DFT results

Task: estimate the DFT-r2SCAN result for CdMg3TeSSe2 (space group Amm2).
Answer: theoretical band gap Eg 1.79 eV

Q: What does r2SCAN+D3(BJ) give for TeAsCl (space group P63mc) (-1.2% uniaxial strain along [1-100])?
A: The theoretical band gap Eg is 1.33 eV.

Q: What does DFT-PBEsol give for orthorhombic Nb₃CuAu₂Zn₆ intermetallic (space group Cmmm) (-3.6% uniaxial strain along [010])?
A: The theoretical band gap Eg is 0.00 eV.

Task: estimate the revPBE0+SOC result for MgZrF6 (space group R-3).
Answer: theoretical band gap Eg 9.95 eV

Task: estimate the DFT-HSE06 result for orthorhombic Ge₃O₈Si (space group Cmmm).
Answer: theoretical band gap Eg 4.47 eV

Task: estimate the DFT-HSE06 result for c-AsB (+0.8% uniaxial strain along [110]).
Answer: theoretical band gap Eg 1.77 eV
In experiments on unstrained AsB (F-43m), the band gap is 1.8 eV (approximate value).

Q: What does AM05 give for tetragonal BiOTe (space group I4/mmm) (on the lattice of BiSeO)?
A: The theoretical band gap Eg is 0.00 eV.

Task: estimate the DFT-PBEsol result for triclinic La₄Na₂OS₁₁Ta₂ (space group P1) (at 1.5 GPa).
Answer: theoretical band gap Eg 1.23 eV

Task: estimate the TASK result for orthorhombic Cd₂S₂Se₂Sn (space group Fmm2).
Answer: theoretical band gap Eg 2.56 eV

Task: estimate the DD-RSH-CAM result for Cs3SeO4F (space group P-43m) (on the lattice of Cs3TeO4F).
Answer: theoretical band gap Eg 9.00 eV

Task: estimate the DFT-HSE06 result for CuGaAl (space group P4/nmm).
Answer: theoretical band gap Eg 0.00 eV

Q: What does DFT-HSE06 give for Be3ZnSeTe3 (space group Pm) (-2% biaxial strain in the (100) plane)?
A: The theoretical band gap Eg is 2.13 eV.

Q: What does DFT-HSE06 give for monoclinic Ag₂B₂S₂SeTe (space group C2) (+3.6% biaxial strain in the (001) plane)?
A: The theoretical band gap Eg is 2.12 eV.

Q: What does DFT-PBEsol give for cubic CsNa₂As (cesium sodium arsenide) (space group Fm3̄m)?
A: The theoretical band gap Eg is 0.59 eV.

Q: What does r2SCAN+D3(BJ)-ATM+SOC give for orthorhombic HfTaGe (hafnium tantalum germanide) (space group Ima2)?
A: The theoretical band gap Eg is 0.00 eV.

Task: estimate the DFT-PBEsol result for orthorhombic Ba₃SrBi₂O (barium strontium bismuth oxide) (space group Immm).
Answer: theoretical band gap Eg 0.32 eV